Calculated properties

TM predicts that Zr6Cr3Ir2Pt (Cmmm) (remark: doubtful: it includes the strain energy of another functional's geometry) has an E_f of -0.37 eV atom⁻¹. DFT-PBEsol gives tetragonal MgAg2SnS4 (#111) an incompressibility of 61 GPa. r²SCAN+D3(BJ) predicts that monoclinic BiSb3STe5 (#6) (uniaxial [001] strain of -1.2%) has a cell volume per atom of 31.8 Å3/atom. r²SCAN+D4 predicts that RbNaCd2P2 (P4mm) (on the lattice of RbNaMg2P2) (remark: doubtful) has a low-frequency dielectric constant of 17.5. SevenNet-0 (machine-learned potential) predicts that rhombohedral CaAl2As2 (#166) has an E_f of -0.67 eV atom⁻¹. MACE-MPA-0 (machine-learned potential) predicts that hexagonal SnCo3Ge2 (#191) has a cell volume per atom of 14.6 Å3/atom. DFT-PBEsol gives HfNb2Mo5 (I4/mmm) an intrinsic resistivity at 300 K of 5.3 uOhm cm. MS-PBEl predicts that tetragonal elemental fluorine (#87) (pressurized to 1 GPa) has a computed band gap of 4.05 eV. DFT-HSE06 predicts that tetragonal CaZr2Ir2 (#139) (+1.5% (001) biaxial strain) has a minimum optical phonon frequency ω_min at the Γ point (imaginary modes negative) of 100.0 cm⁻¹. MGGAC predicts that fcc Ir (Fm-3m) has a computed band gap of 0.00 eV. Measurements on it find a band gap of 0 eV (fcc, a metal, no gap). DFT-r2SCAN gives tetragonal germanium(IV) sulfide (#122) (uniaxial [110] strain of -1.2%) a ⟨ε_⊥⟩ of 0.291 %. DFT-HSE06 predicts that NaZnAs (P4/nmm) has a cell volume per atom of 20.4 Å3/atom. DFT-r2SCAN gives tetragonal Ta2VC3 (#129) (cell parameters taken from Ta2NbC3) a computed band gap of 0.00 eV. DFT-r2SCAN gives tetragonal Ag5InSb (#123) a density of states within about 0.2 eV of the Fermi energy of 0.313 states/eV per atom. DFT-r2SCAN gives tetragonal NbCu2Zn3 (#123) an intrinsic resistivity at 300 K of 11.0 uOhm cm. TM gives orthorhombic CaLaAgSeTe2 (#63) (cell parameters taken from SrLaAgSeTe2) a computed band gap of 1.02 eV.